Formula; Case; Theory; Remark; Adsorption energy (negative if bound) [eV]
CF4 adsorption complex on OH-covered amorphous Al2O3, with 7.2 OH groups/nm²; molecular adsorption, coverage 0.90 nm⁻²; ωB97M-V//r2SCAN+rVV10; "not checked against measurements; one small patch, and a learned potential made the glass; the surface is metastable, as it has a lower form; a bond of the surface opens"; -0.39